First-principles data

indium arsenide InAs (space group #205) by r2SCAN meta-GGA => empirically predicted hardness HV 4.719 GPa, longitudinal sound speed in the polycrystalline material 4.020 km/s, aggregate shear-wave velocity VS 2.276 km/s, elastic-constant Debye temperature TD 254.0 K; vs experiment: InAs (F-43m): Knoop hardness 3.8 GPa, longitudinal speed of sound 4.2 km/s, transverse speed of sound 2.35 km/s; InAs (sphalerite, F-43m): Debye temperature 249 K (0 K)
TaNb3Co8Al4 (space group Pm-3m) by MACE-MPA-0 (machine-learned potential) (remark: without LO-TO splitting) => maximum zone-center phonon frequency (no LO-TO splitting) 338 cm⁻¹
lutetium nickel aluminum silicide Lu2NiAl4Si2 (space group #139) by rMS-RPBEl => cell volume per atom 17 Å³/atom
lanthanum manganese carbide LaMnC2 (space group #76) by optPBE-vdW (remark: doubtful: it includes the strain energy of another functional's geometry) => formation energy -0.3 eV per atom
VPd3 intermetallic (space group #69), +2% biaxial strain in the (001) plane by DFT (PBEsol) => D(E) averaged from about 0.4 eV below to about 0.4 eV above EF 0.874 states/eV per atom, largest on-site spin moment 0.872 Bohr magnetons, ΔE vs. the undeformed cell 8.736 meV atom⁻¹, average in-plane stress (tensile positive) 4.963 GPa
Zr4RhPdP2 (space group Pm) by PET-OMat-S (machine-learned potential) => cell volume per atom 18 Å³/atom
cadmium lead selenide CdPb4Se5 (space group #139), -1% biaxial strain in the (110) plane by DFT (PBEsol) => ΔE vs. the undeformed cell 2.550 meV atom⁻¹, average in-plane stress (tensile positive) -1.541 GPa
Ba2Ru3O8 (space group C2/m) by DFT (PBEsol) => cell volume per atom 14 Å³/atom